HSE06 gives MgY2F8 (space group C2/m) (-1.5% uniaxial strain along [010]) a computed band gap of 9.59 eV.
PBEsol gives Y2SbSe (space group R-3m) a computed band gap of 0.00 eV.
r²SCAN gives Ba4As2HBr (space group R-3m) a computed band gap of 1.51 eV.
HISS predicts that YZrZn2 (space group Fm-3m) has a computed band gap of 0.00 eV.
HSE06 gives NaY2AgSe4 (space group P2/m) (at 1 GPa) a computed band gap of 2.48 eV.
DD-RSH-CAM gives ScBi2SbS6 (space group P1) (+2.4% uniaxial strain along [001], other dimensions held) a computed band gap of 2.50 eV.
As measured, unstrained LiNbO3 (R3c) has a band gap of 4.0 eV (approximate). HISS gives ilmenite LiNbO3 (+4.5% shear strain between [1-100] and [11-20]) a computed band gap of 6.29 eV.
When Mg0.5Zn0.5O (alloy) is measured, the band gap is 4.5 eV (film, metastable solid solution). LDA predicts that MgZnO2 (space group Cmmm) (at 3 GPa) has a computed band gap of 2.13 eV.
HISS+SOC gives Cu4TiTe4 (space group I-42m) a computed band gap of 1.56 eV.
r²SCAN gives Ru3As7P5 (space group P1) a computed band gap of 0.89 eV.
HSE06 gives In4Al2AsSb5 (space group P3m1) (+2% biaxial strain in the (0001) plane, other dimensions held) a computed band gap of 0.22 eV.
N12 gives Cd2HgTe3 (space group Cmc21) a computed band gap of 0.20 eV.
HISS+SOC gives RbSnH (space group P21/m) (on the lattice of KSnH) a computed band gap of 1.17 eV.
Experiment gives YScO3 (phase not stated) a band gap of 5.8 eV (film, co-sputtered on Ge). r2SCAN0 gives YScO3 (space group Imma) (at 15 GPa) a computed band gap of 6.69 eV.
revM06 predicts that Sn2PbSi5 (space group Cm) has a computed band gap of 1.40 eV.
HSE06 gives Hg5SSe4 (space group I4/mmm) a computed band gap of 0.00 eV.
B3PW91 predicts that AgZnVS2O2 (space group C2) has a computed band gap of 2.61 eV.
GW (G0W0@HSE06) predicts that CaCu2SiO4 (space group I-42m) (remark: doubtful: differences from other cells or methods may come from unequal k-meshes, smearings or other settings) has a computed band gap of 2.50 eV.
PBEsol gives Mg2AgZn2Hg (space group C2/m) (+2.25% biaxial strain in the (001) plane) a computed band gap of 0.00 eV.
HSE06 predicts that Ca4Cu3AuGa2 (space group Cm) (-1% biaxial strain in the (001) plane) has a computed band gap of 0.00 eV.
HSE06 gives Sr2MgPbTe4 (space group P2/m) a computed band gap of 2.33 eV.
DD-r2SCANH predicts that AgAlSeS (space group I212121) has a computed band gap of 3.05 eV.
PBEsol gives ZrVCr4 (space group F-43m) a computed band gap of 0.00 eV.
HSE06 predicts that BeHgS2 (space group I-42d) has a computed band gap of 2.54 eV.
HSE06 gives Zr3Ir2In3 (space group P-62m) a computed band gap of 0.00 eV.
PBEsol predicts that CsYIn2Br6 (space group R3) has a computed band gap of 2.74 eV.
HSE06 gives CoPt8 (space group I4/mmm) (at 10 GPa) a computed band gap of 0.00 eV.
GAM gives Sr2AuSb (space group Amm2) (remark: doubtful: it relaxed to a cell whose proportions differ from the given one's by over 8%) a computed band gap of 0.00 eV.
DD-r2SCANH gives Ca2Cu4Te3Se (space group Cm) a computed band gap of 1.69 eV.
LDA predicts that CaAl2As2 (space group R-3m) (on the lattice of CaIn2As2) (remark: doubtful: the gap is so narrow that the bands may be crossed or inverted) has a computed band gap of 0.09 eV.
In experiments on TiGe2 (Fddd), the band gap is 0 eV (metallic, no gap). PBEsol gives C54 TiGe2 a computed band gap of 0.00 eV.
vdW-DF3-opt1 gives MgMoN2 (space group P63/mmc) (+4.5% biaxial strain in the (10-10) plane, other dimensions held) a computed band gap of 0.67 eV.